Formula	System	Functional	Remark	Quadrupole coupling C_Q of ¹⁷O [MHz]
amorphous In-Ga-Zn oxide (In:Ga:Zn = 1:1:4)	O atom (bonded to 1 Ga and 3 Zn at 1.91 to 2.07 Å), defect-free, quenched sample 1	r2SCAN with semicore states	such values missed their lab check; a learned potential made the glass	-1.37